Relaxed structures from a DFT study of the reaction C5H5* → C5H4* + H* (ligand's decomposition on a metal; following CpH → C5H5* + H) on bare Cu(111)

They can include metastable forms and reference structures, such as a clean host or a free molecule. Learned potentials proposed many of the starting structures, and made any amorphous part.

A slab (C5Cu64H5), relaxed in r2SCAN+rVV10 with the first 32 atoms held:
74
Lattice="10.07 0 0 -5.035 8.7209 0 0 0 22.5" pbc="T T F"
Cu 0 1.454 6
Cu 2.518 1.454 6
Cu 5.035 1.454 6
Cu 7.552 1.454 6
Cu -1.259 3.634 6
Cu 1.259 3.634 6
Cu 3.776 3.634 6
Cu 6.294 3.634 6
Cu -2.518 5.814 6
Cu 0 5.814 6
Cu 2.518 5.814 6
Cu 5.035 5.814 6
Cu -3.776 7.994 6
Cu -1.259 7.994 6
Cu 1.259 7.994 6
Cu 3.776 7.994 6
Cu 1.259 0.727 8.056
Cu 3.776 0.727 8.056
Cu 6.294 0.727 8.056
Cu 8.811 0.727 8.056
Cu 0 2.907 8.056
Cu 2.518 2.907 8.056
Cu 5.035 2.907 8.056
Cu 7.552 2.907 8.056
Cu -1.259 5.087 8.056
Cu 1.259 5.087 8.056
Cu 3.776 5.087 8.056
Cu 6.294 5.087 8.056
Cu -2.518 7.267 8.056
Cu 0 7.267 8.056
Cu 2.518 7.267 8.056
Cu 5.035 7.267 8.056
Cu 2.513 0.007 10.091
Cu 5.029 0.023 10.116
Cu 7.543 0.008 10.093
Cu 10.063 0.005 10.092
Cu 1.256 2.185 10.09
Cu 3.789 2.195 10.146
Cu 6.27 2.193 10.142
Cu 8.798 2.185 10.094
Cu 5.027 4.345 10.143
Cu -0.006 4.369 10.08
Cu 2.527 4.356 10.117
Cu 7.534 4.357 10.109
Cu -1.261 6.544 10.079
Cu 1.248 6.543 10.078
Cu 3.772 6.54 10.093
Cu 6.283 6.538 10.094
Cu 2.48 1.443 12.109
Cu 7.573 1.44 12.12
Cu -0.008 1.456 12.136
Cu -1.236 3.641 12.113
Cu 1.222 3.643 12.113
Cu -2.509 5.844 12.111
Cu -0.009 5.819 12.129
Cu 2.489 5.842 12.112
Cu 5.024 5.852 12.12
Cu -3.787 8.001 12.134
Cu -1.277 7.974 12.11
Cu 1.261 7.97 12.111
Cu 3.77 8.001 12.134
Cu 5.026 1.4 12.232
Cu 3.716 3.668 12.232
Cu 6.344 3.672 12.203
C 6.076 3.499 14.333
C 4.508 1.8 14.365
C 5.898 2.079 14.357
C 3.806 3.057 14.361
C 4.774 4.094 14.352
H 6.685 1.357 14.536
H 4.572 5.143 14.528
H 4.061 0.845 14.604
H 2.759 3.18 14.604
H 6.991 4.01 14.603

A slab (C5Cu64H5), relaxed in r2SCAN+rVV10 with the first 32 atoms held:
74
Lattice="10.07 0 0 -5.035 8.7209 0 0 0 22.5" pbc="T T F"
Cu 0 1.454 6
Cu 2.518 1.454 6
Cu 5.035 1.454 6
Cu 7.553 1.454 6
Cu -1.259 3.634 6
Cu 1.259 3.634 6
Cu 3.776 3.634 6
Cu 6.294 3.634 6
Cu -2.517 5.814 6
Cu 0 5.814 6
Cu 2.517 5.814 6
Cu 5.035 5.814 6
Cu -3.776 7.994 6
Cu -1.259 7.994 6
Cu 1.259 7.994 6
Cu 3.776 7.994 6
Cu 1.259 0.727 8.056
Cu 3.776 0.727 8.056
Cu 6.294 0.727 8.056
Cu 8.811 0.727 8.056
Cu 0 2.907 8.056
Cu 2.517 2.907 8.056
Cu 5.035 2.907 8.056
Cu 7.552 2.907 8.056
Cu -1.259 5.087 8.056
Cu 1.259 5.087 8.056
Cu 3.776 5.087 8.056
Cu 6.294 5.087 8.056
Cu -2.518 7.267 8.056
Cu 0 7.267 8.056
Cu 2.518 7.267 8.056
Cu 5.035 7.267 8.056
Cu 2.511 0.004 10.092
Cu 5.031 0.009 10.092
Cu 7.547 0.017 10.108
Cu 10.059 0.01 10.095
Cu 1.245 2.184 10.094
Cu 3.773 2.185 10.091
Cu 6.304 2.195 10.143
Cu 8.789 2.193 10.142
Cu 7.545 4.344 10.143
Cu -0.019 4.356 10.111
Cu 2.512 4.368 10.078
Cu 5.046 4.355 10.12
Cu -1.267 6.54 10.092
Cu 1.257 6.541 10.08
Cu 3.766 6.541 10.079
Cu 6.288 6.54 10.09
Cu 0.018 1.444 12.127
Cu 4.996 1.444 12.114
Cu 2.508 1.457 12.134
Cu 1.282 3.644 12.112
Cu 3.741 3.644 12.113
Cu 0.008 5.842 12.11
Cu 2.51 5.819 12.129
Cu 5.009 5.839 12.113
Cu -2.528 5.853 12.11
Cu -3.784 8.001 12.135
Cu -1.27 8.001 12.134
Cu 1.238 7.972 12.11
Cu 3.78 7.969 12.111
Cu 7.542 1.39 12.206
Cu -1.213 3.673 12.215
Cu 6.242 3.664 12.24
C 7.381 1.701 14.343
C 8.641 2.366 14.351
C 6.361 2.71 14.367
C -1.657 3.769 14.353
C 6.99 3.978 14.369
H -0.47 1.887 14.511
H 7.227 0.662 14.605
H 5.312 2.527 14.565
H -0.921 4.52 14.609
H 6.506 4.92 14.589

A slab (C5Cu64H5), relaxed in r2SCAN+rVV10 with the first 32 atoms held:
74
Lattice="10.07 0 0 -5.035 8.7209 0 0 0 22.5" pbc="T T F"
Cu 0 1.454 6
Cu 2.518 1.454 6
Cu 5.035 1.454 6
Cu 7.553 1.454 6
Cu -1.259 3.634 6
Cu 1.259 3.634 6
Cu 3.776 3.634 6
Cu 6.294 3.634 6
Cu -2.517 5.814 6
Cu 0 5.814 6
Cu 2.517 5.814 6
Cu 5.035 5.814 6
Cu -3.776 7.994 6
Cu -1.259 7.994 6
Cu 1.259 7.994 6
Cu 3.776 7.994 6
Cu 1.259 0.727 8.056
Cu 3.776 0.727 8.056
Cu 6.294 0.727 8.056
Cu 8.811 0.727 8.056
Cu 0 2.907 8.056
Cu 2.517 2.907 8.056
Cu 5.035 2.907 8.056
Cu 7.552 2.907 8.056
Cu -1.259 5.087 8.056
Cu 1.259 5.087 8.056
Cu 3.776 5.087 8.056
Cu 6.294 5.087 8.056
Cu -2.518 7.267 8.056
Cu 0 7.267 8.056
Cu 2.518 7.267 8.056
Cu 5.035 7.267 8.056
Cu -0.005 0.01 10.091
Cu 2.518 0.027 10.115
Cu 5.029 0.035 10.139
Cu 7.546 0.002 10.075
Cu -1.274 2.206 10.127
Cu 1.255 2.185 10.087
Cu 3.8 2.169 10.136
Cu 6.284 2.18 10.115
Cu -2.509 4.351 10.12
Cu 2.505 4.359 10.077
Cu 5.013 4.353 10.097
Cu -3.774 6.538 10.086
Cu -1.264 6.548 10.089
Cu 1.243 6.539 10.083
Cu 3.765 6.538 10.073
Cu -0.012 4.339 10.167
Cu 0.007 1.44 12.111
Cu 7.573 1.386 12.08
Cu 6.254 3.689 12.084
Cu -0.005 5.83 12.13
Cu 2.507 5.832 12.112
Cu 5.012 5.842 12.093
Cu -2.518 5.851 12.117
Cu 1.241 7.949 12.105
Cu -3.78 7.999 12.13
Cu -1.271 8.003 12.135
Cu 3.786 7.965 12.097
Cu 2.513 1.452 12.189
Cu 1.265 3.639 12.185
Cu 3.729 3.653 12.154
Cu -1.24 3.662 12.333
Cu 5.049 1.438 12.431
H 2.511 2.913 13.127
C 6.286 2.102 13.842
C 7.58 1.519 14.139
C 6.469 3.516 14.126
H 7.744 0.467 14.351
H 5.658 4.201 14.358
C 8.521 2.549 14.499
C 7.84 3.776 14.491
H -0.553 2.386 14.889
H -1.853 4.707 14.896

A slab (C5Cu64H5), relaxed in r2SCAN+rVV10 with the first 32 atoms held:
74
Lattice="10.07 0 0 -5.035 8.7209 0 0 0 22.5" pbc="T T F"
Cu 0 1.454 6
Cu 2.518 1.454 6
Cu 5.035 1.454 6
Cu 7.553 1.454 6
Cu -1.259 3.634 6
Cu 1.259 3.634 6
Cu 3.776 3.634 6
Cu 6.294 3.634 6
Cu -2.517 5.814 6
Cu 0 5.814 6
Cu 2.517 5.814 6
Cu 5.035 5.814 6
Cu -3.776 7.994 6
Cu -1.259 7.994 6
Cu 1.259 7.994 6
Cu 3.776 7.994 6
Cu 1.259 0.727 8.056
Cu 3.776 0.727 8.056
Cu 6.294 0.727 8.056
Cu 8.811 0.727 8.056
Cu 0 2.907 8.056
Cu 2.517 2.907 8.056
Cu 5.035 2.907 8.056
Cu 7.552 2.907 8.056
Cu -1.259 5.087 8.056
Cu 1.259 5.087 8.056
Cu 3.776 5.087 8.056
Cu 6.294 5.087 8.056
Cu -2.518 7.267 8.056
Cu 0 7.267 8.056
Cu 2.518 7.267 8.056
Cu 5.035 7.267 8.056
Cu 2.517 -0.001 10.088
Cu 7.536 0 10.101
Cu -1.261 2.191 10.08
Cu 1.252 2.19 10.087
Cu 3.772 2.184 10.089
Cu 6.289 2.21 10.135
Cu -0.005 4.386 10.127
Cu 2.514 4.382 10.099
Cu 5.054 4.35 10.138
Cu 7.533 4.357 10.116
Cu -3.773 6.542 10.08
Cu -1.242 6.532 10.125
Cu 1.227 6.527 10.115
Cu 3.763 6.534 10.101
Cu 0.013 8.715 10.099
Cu 5.02 8.718 10.076
Cu 0.01 1.434 12.096
Cu 5.014 1.44 12.122
Cu 7.541 1.426 12.115
Cu 2.51 1.457 12.134
Cu -1.241 3.59 12.089
Cu 1.282 3.615 12.105
Cu 3.748 3.632 12.123
Cu 5.002 5.826 12.12
Cu -2.551 5.872 12.084
Cu -3.796 8.026 12.096
Cu -1.267 8.036 12.102
Cu 3.783 8.004 12.123
Cu 2.496 5.818 12.175
Cu 1.243 7.98 12.176
Cu 6.237 3.606 12.347
Cu -0.001 5.813 12.663
H 1.413 6.631 13.208
C -1.384 5.04 13.864
C -1.579 3.627 14.135
C -2.681 5.631 14.138
H -0.777 2.934 14.369
H -2.839 6.681 14.364
C 7.114 3.373 14.485
C 6.438 4.604 14.486
H 6.728 2.445 14.887
H 5.443 4.772 14.879

A slab (C5Cu64H5), relaxed in r2SCAN+rVV10 with the first 32 atoms held:
74
Lattice="10.07 0 0 -5.035 8.7209 0 0 0 22.5" pbc="T T F"
Cu 0 1.454 6
Cu 2.518 1.454 6
Cu 5.035 1.454 6
Cu 7.552 1.454 6
Cu -1.259 3.634 6
Cu 1.259 3.634 6
Cu 3.776 3.634 6
Cu 6.294 3.634 6
Cu -2.518 5.814 6
Cu 0 5.814 6
Cu 2.518 5.814 6
Cu 5.035 5.814 6
Cu -3.776 7.994 6
Cu -1.259 7.994 6
Cu 1.259 7.994 6
Cu 3.776 7.994 6
Cu 1.259 0.727 8.056
Cu 3.776 0.727 8.056
Cu 6.294 0.727 8.056
Cu 8.811 0.727 8.056
Cu 0 2.907 8.056
Cu 2.518 2.907 8.056
Cu 5.035 2.907 8.056
Cu 7.552 2.907 8.056
Cu -1.259 5.087 8.056
Cu 1.259 5.087 8.056
Cu 3.776 5.087 8.056
Cu 6.294 5.087 8.056
Cu -2.518 7.267 8.056
Cu 0 7.267 8.056
Cu 2.518 7.267 8.056
Cu 5.035 7.267 8.056
Cu 7.574 0.002 10.129
Cu 10.038 0.001 10.126
Cu -1.263 2.205 10.122
Cu 1.248 2.183 10.08
Cu 3.771 2.192 10.076
Cu 6.294 2.183 10.081
Cu -2.499 4.347 10.131
Cu -0.028 4.349 10.13
Cu 2.511 4.372 10.083
Cu 5.029 4.373 10.084
Cu -3.762 6.531 10.115
Cu -1.265 6.539 10.084
Cu 1.234 6.534 10.116
Cu 3.77 6.572 10.133
Cu -2.532 8.719 10.09
Cu 0.005 8.72 10.092
Cu 0.047 1.487 12.088
Cu 2.539 1.466 12.096
Cu 5 1.467 12.098
Cu 7.491 1.49 12.09
Cu 3.768 3.644 12.128
Cu 1.286 3.66 12.101
Cu 6.249 3.662 12.102
Cu 2.499 5.802 12.125
Cu 5.037 5.802 12.126
Cu -3.765 7.984 12.118
Cu -1.266 8.018 12.117
Cu 1.234 7.984 12.122
Cu -2.515 5.813 12.18
Cu -0.018 5.812 12.181
Cu 3.77 7.942 12.337
Cu -1.267 3.649 12.693
H -1.27 5.286 13.215
C 8.808 2.051 13.877
C -0.121 1.194 14.137
C 7.663 1.198 14.138
H 0.876 1.556 14.366
H 6.667 1.564 14.366
C 3.066 8.585 14.472
C 4.471 8.582 14.47
H 2.437 7.796 14.866
H 5.095 7.789 14.862
